1. monoclinic C10H6B2F4N4 (No. 12): r2SCAN+D3(BJ) shortest distance from H to its first shell of neighbours 1.063 Å, longest distance from H to its first shell of neighbours 1.077 Å
2. monoclinic C14H20CuF12N2O2 (No. 13): r2SCAN+D3(BJ) shortest distance from H to its first shell of neighbours 1.018 Å, longest distance from H to its first shell of neighbours 1.093 Å